[CCSD(T)//ωB97X-D3(BJ)] gaseous Fe(NO), name: nitrosyliron (remark: not checked against measurements; a ground state's spin is unsure): vertical IE = 7.21 eV, adiabatic ionisation potential (AIP) = 7.04 eV, vertical electron affinity = 1.40 eV, adiabatic electron affinity EA_ad = 1.45 eV
[PBE0-D3(BJ)//ωB97X-D3(BJ)] gaseous CH2Br, name: bromomethyl radical (remark: not checked against measurements): vertical IE = 8.81 eV, vertical electron affinity = 0.08 eV, adiabatic electron affinity EA_ad = 0.73 eV, anion vertical electron detachment energy (VEDE) = 1.65 eV
[ωB97M-V//ωB97X-D3(BJ)] gaseous AgS, name: silver monosulfide (remark: not checked against measurements): vertical IE = 8.39 eV, adiabatic ionisation potential (AIP) = 8.34 eV, vertical electron affinity = 1.79 eV, adiabatic electron affinity EA_ad = 1.79 eV, anion vertical electron detachment energy (VEDE) = 1.81 eV
[B2GP-PLYP-D3(BJ)//ωB97X-D3(BJ)] gaseous Fe(CO)4(SMe2), name: tetracarbonyl(dimethyl sulfide)iron (remark: not checked against measurements; the double hybrid and the other functionals disagree): vertical IE = 8.77 eV, adiabatic ionisation potential (AIP) = 8.28 eV
[ωB97M-V//ωB97X-D3(BJ)] gaseous Ti(OiPr)2, name: diisopropoxotitanium (remark: not checked against measurements): vertical IE = 6.37 eV, adiabatic ionisation potential (AIP) = 6.15 eV, vertical electron affinity = 0.54 eV, adiabatic electron affinity EA_ad = 0.64 eV, anion vertical electron detachment energy (VEDE) = 0.65 eV
[PBE0-D3(BJ)//ωB97X-D3(BJ)] gaseous IrCl(OH), name: chloro(hydroxo)iridium (remark: not checked against measurements; not a one-electron transition, so may not be a spectrum's first strong band): vertical IE = 9.48 eV
[B2GP-PLYP-D3(BJ)//ωB97X-D3(BJ)] gaseous AlCl2(NiPr2), name: dichloro(diisopropylamido)aluminium: vertical IE = 8.47 eV
[CCSD(T)//ωB97X-D3(BJ)] gaseous Li(OH), name: hydroxolithium (remark: not checked against measurements): vertical IE = 9.24 eV, adiabatic ionisation potential (AIP) = 8.80 eV, vertical electron affinity = 0.20 eV
[B2GP-PLYP-D3(BJ)//ωB97X-D3(BJ)] gaseous c-C4F6, name: hexafluorocyclobutene: vertical IE = 11.65 eV, adiabatic ionisation potential (AIP) = 11.08 eV, adiabatic electron affinity EA_ad = 0.58 eV
[ωB97M-V//ωB97X-D3(BJ)] gaseous In(dmp), name: (3-dimethylaminopropyl)indium (remark: not checked against measurements): vertical IE = 6.52 eV, adiabatic ionisation potential (AIP) = 6.34 eV
[ωB97M-V//ωB97X-D3(BJ)] gaseous C2F5CH=CH2, name: 3,3,4,4,4-pentafluoro-1-butene: vertical IE = 11.24 eV, adiabatic ionisation potential (AIP) = 10.82 eV
[B2GP-PLYP-D3(BJ)//ωB97X-D3(BJ)] gaseous Se(iPr)2, name: diisopropylselenium: vertical IE = 7.91 eV
[PBE0-D3(BJ)//ωB97X-D3(BJ)] gaseous SiMe3F, name: fluorotrimethylsilane (remark: not checked against measurements): vertical IE = 10.60 eV, adiabatic ionisation potential (AIP) = 9.68 eV
[PBE0-D3(BJ)//ωB97X-D3(BJ)] gaseous ClNO, name: nitrosyl chloride (remark: not checked against measurements): vertical IE = 11.32 eV, AIE (cation is a loosely bound fragment complex) = 10.71 eV, vertical electron affinity = 1.25 eV, adiabatic electron affinity (AEA) with the anion as a loose complex of fragments = 2.11 eV, vertical electron detachment energy of the weakly bound anionic fragment complex = 3.26 eV
[r2SCAN-D4//ωB97X-D3(BJ)] gaseous GaMe(NHMe), name: methyl(methylamido)gallium (remark: not checked against measurements): vertical IE = 7.43 eV, adiabatic ionisation potential (AIP) = 6.27 eV, vertical electron affinity = 0.64 eV, adiabatic electron affinity EA_ad = 1.13 eV, anion vertical electron detachment energy (VEDE) = 1.40 eV
[ωB97M-V//ωB97X-D3(BJ)] gaseous GeMe2(OMe)2, name: dimethoxydimethylgermane (remark: not checked against measurements): vertical IE = 9.82 eV, adiabatic ionisation potential (AIP) = 9.01 eV